Compound  Symmetry  System  Theory  Result  experimental value
ZnInAlO4  Imma  -  DFT (PBEsol)  average volume per atom 11 Å^3/atom  -
theta-Al2O3  C2/m  (001) surface, 10.9 Å film  rSCAN  calculated E_g (direct) 3.449 eV  bulk Al2O3 (α (corundum), R-3c): band gap 9.0 eV (approximate value)